* LaY2H6 [Immm]: DFT-r2SCAN formation enthalpy -0.8 eV atom⁻¹
* Pb3TiO4 [I4/mcm]: r2SCAN+U+rVV10 formation enthalpy -1.8 eV atom⁻¹
* Ba4TaV3O12 [Immm]: DFT-r2SCAN formation enthalpy -3.1 eV atom⁻¹
* Fr2KSb [P4/nmm]: r2SCAN+rVV10 formation enthalpy -0.5 eV atom⁻¹
* Ta2VN5 [Pbca]: DFT-r2SCAN formation enthalpy -1.1 eV atom⁻¹
* ordered Cs0.5Rb0.5TlFeCrVO9P [P21/m]: r2SCAN+U formation enthalpy -2.2 eV atom⁻¹
* Lu2BeO4 [I4/mmm]: DFT-r2SCAN formation enthalpy -3.2 eV atom⁻¹
* GaMoO3 [R-3]: DFT-HSE06 formation enthalpy -1.8 eV atom⁻¹
* Ca3NbO5 [P21/c]: DFT-r2SCAN formation enthalpy -3.1 eV atom⁻¹
* Ta3Cu [Pm-3n]: DFT-r2SCAN formation enthalpy 0.1 eV atom⁻¹
* C12N [R-3]: r2SCAN+rVV10 formation enthalpy 0.1 eV atom⁻¹
* SrYSnSb3 [Cmcm]: DFT-r2SCAN formation enthalpy -0.8 eV atom⁻¹